{"formula": "Si solute at the Σ9 (114)[1-10] STGB in bcc Mo", "case": "substitutional solute on the Mo site, 4.75 atoms nm⁻²", "xc": "DFT-r2SCAN", "minimum Si-Mo internuclear distance [Å]": 2.52, "Bader charge qB of the Si impurity [e]": -0.67, "solute-induced expansion normal to the boundary (relative to the clean boundary) [Å]": -0.25}